WGeAs (C2/m), neutral Ge vacancy, 36-atom cell, from the pure elements by HSE06 (remark: doubtful: it includes the strain energy of another functional's geometry) → ΔE_f 3.5 eV
Pt5TlAs (P4/mmm) by mTASK → N(E) within ~0.4 eV of E_F 0.205 states/eV per atom
Ba2Zn2O2SeTe (P3m1), (11-20) surface, 8.4 Å thick layer by HSE06 → calculated energy gap 3.0 eV
LuSc5Se4S4 (P-1) by r²SCAN → cell volume per atom 22 Å³ per atom
α-titanium, substitutional iridium, substituted fraction x = 1/36 by SevenNet-0 (machine-learned potential) → substitutional energy -2.4 eV
cesium tin fluoride (CsSnF3) (Pnma), (010) surface, 9.0 Å thick layer by HISS+SOC → calculated energy gap 5.3 eV
CoAuSn2 (P-3m1), substitutional copper impurity at the gold site, 11.1% Cu-doped by HSE06 → N(E) within ~0.4 eV of E_F 0.404 states/eV per atom
Y3Rh2NiIn3 (P-62m), (10-10) surface, 6.4 Å thick layer by HISS → N(E) within ~0.2 eV of E_F 0.461 states/eV per atom
YMnCrSi2 (I-4m2), neutral interstitial carbon atom, supercell size: 25 atoms, reference: pure elements by r²SCAN+rVV10 → ΔE_f 1.3 eV
AgCu8 (R-3), (10-11) surface, 11.3 Å thick layer by r²SCAN → work function Φ 4.3 eV
ScInTe2, (10-10)-oriented slab, ~11 Å thick, indexed on the ordered crystal's axes, outermost In replaced by Tl by r²SCAN → N(E) within ~0.2 eV of E_F 0.301 states/eV per atom
8H-zinc sulfide (P63mc), substitutional iodine impurity at the sulfur site (site 4 of 4), 3.12% I-doped by mBEEF (remark: doubtful: the moment doesn't fit the electron count, so bands are partly filled on this k-mesh) → M_tot per cell 0.778 Bohr magnetons, maximum site-projected spin moment 0.065 Bohr magnetons